First-principles data

* uncovered Ru(0001) vs. NH2/NH-terminated amorphous Si3N4 (4.3 and 4.3 per nm² respectively), initial uptake of bis(ethylcyclopentadienyl)ruthenium after the inhibitor CF3COOH (100 Pa; a layer with a one-molecule gap in each cell wherever it stays), precursor at 10 Pa: transition-state theory on rev-vdW-DF2//r²SCAN+rVV10 (no better than guessing on published processes) (remark: this method missed its lab check on sticking probabilities; first steps on ideal surfaces, not a film's selectivity; one patch of a glass that a learned potential made; the slab has a lower form; this approach missed its lab check on selectivity; uptake on Si3N4 may be too high) log10 of the uptake rate ratio of Ru(0001) to Si3N4 at 150 °C 11.6